First-principles data

ordered Rb0.5K0.5SbS2 [C2, monoclinic] by PET-OMat-S+D3(BJ) (machine-learned potential) → Hill-averaged shear modulus G_H 8.71 GPa, aggregate Young's modulus Y (VRH) 22.65 GPa, Hill-averaged Poisson ratio 0.300, longitudinal wave velocity of the polycrystalline aggregate 2.980 km s⁻¹, polycrystalline shear wave velocity 1.593 km s⁻¹, Debye temperature from elastic constants 170.4 K
ordered Mg0.25Zn0.75WO4 [P2, monoclinic] by DFT (PBEsol) → Hill-averaged shear modulus G_H 57.30 GPa, aggregate Young's modulus Y (VRH) 152.9 GPa, Hill-averaged Poisson ratio 0.334, longitudinal wave velocity of the polycrystalline aggregate 5.470 km s⁻¹, polycrystalline shear wave velocity 2.731 km s⁻¹
Cu3AgGe2Se2Te4 [P1, triclinic] by DFT (PBEsol) → Hill-averaged shear modulus G_H 18.90 GPa, aggregate Young's modulus Y (VRH) 51.12 GPa, highest Γ-point phonon frequency of the simulation cell 231.4 cm-1, Ag2GeSeTe2–Cu2GeSeTe2 mixing energy (Cmc21 endmembers as reference) 3.061 meV per atom, Hill-averaged Poisson ratio 0.352, longitudinal wave velocity of the polycrystalline aggregate 3.700 km s⁻¹
ordered HgS0.4Se0.6 [I-4m2, tetragonal] by Stillinger-Weber (force field) → Hill-averaged shear modulus G_H 20.73 GPa, aggregate Young's modulus Y (VRH) 55.52 GPa, single-crystal elastic constant C11 88.05 GPa, single-crystal elastic constant C12 37.83 GPa, single-crystal elastic constant C13 47.26 GPa, single-crystal elastic constant C33 78.18 GPa
Cu3Ir4Si2 [P-3m1, trigonal] by MACE-MPA-0 (machine-learned potential) → Hill-averaged shear modulus G_H 79.52 GPa, aggregate Young's modulus Y (VRH) 215.4 GPa, single-crystal elastic constant C11 395.8 GPa, single-crystal elastic constant C12 225.9 GPa, single-crystal elastic constant C13 175.9 GPa, single-crystal elastic constant C33 308.6 GPa
ScRhCuMg [F-43m, cubic] by PET-OMAD-S (machine-learned potential) → Hill-averaged shear modulus G_H 36.87 GPa, aggregate Young's modulus Y (VRH) 99.27 GPa, single-crystal elastic constant C11 132.6 GPa, single-crystal elastic constant C12 95.11 GPa, single-crystal elastic constant C44 57.82 GPa, Hill-averaged Poisson ratio 0.346
LiTaOsSi [F-43m, cubic] by PET-OMat-S+D3(BJ) (machine-learned potential) → Hill-averaged shear modulus G_H 109.4 GPa, aggregate Young's modulus Y (VRH) 280.2 GPa, single-crystal elastic constant C11 302.0 GPa, single-crystal elastic constant C12 168.5 GPa, single-crystal elastic constant C44 152.3 GPa, Hill-averaged Poisson ratio 0.281
NbNi2 [Immm, orthorhombic] by PET-OMat-S (machine-learned potential) → Hill-averaged shear modulus G_H 59.40 GPa, aggregate Young's modulus Y (VRH) 161.1 GPa, Hill-averaged Poisson ratio 0.356, longitudinal wave velocity of the polycrystalline aggregate 5.480 km s⁻¹, polycrystalline shear wave velocity 2.592 km s⁻¹, Debye temperature from elastic constants 367.7 K